Calculated properties

According to PBEsol, TcLiF6 [Fm-3m, #225] has an isotropic Poisson ratio (VRH) of 0.287, a speed of sound (longitudinal, polycrystalline) of 4.171 km s⁻¹, an aggregate shear-wave velocity V_S of 2.279 km s⁻¹ and an elastic-constant Debye temperature T_D of 309.8 K.

At the HSE06+D3(BJ) level, HfSe3 [P21/m, #11] (under biaxial strain of -1% in the (001) plane) (remark: doubtful: the result may have an error that comes from the set-up or the analysis) shows a theoretical E_g^dir of 0.860 eV and an average of the two in-plane principal stresses (tension taken as positive) of -1.513 GPa.

According to MS-PBEl, Ga2AuLa [R-3m, #166] (under biaxial strain of +1.5% in the (0001) plane) has a DOS within ~0.2 eV of E_F of 0.436 states/eV per atom, a Fermi-surface average of v_F of 5.831 10⁵ m/s, an E_strain of 3.522 meV per atom and an average of the two in-plane principal stresses (tension taken as positive) of 2.098 GPa.

According to r²SCAN+rVV10, MoNbTe4 [P-6m2, #187] (remark: without LO-TO splitting) has an ω_max(Γ) of 279 cm-1.